{"formula": "gas-phase dissociative electron attachment e⁻ + Nb(tBu)F4 → Nb(tBu)F3⁻ + F", "xc": "ωB97M-V//ωB97X-D3(BJ)", "remark": "not checked against measurements; a ground state's spin is unsure", "thermochemical onset at 0 K [eV]": 4.30}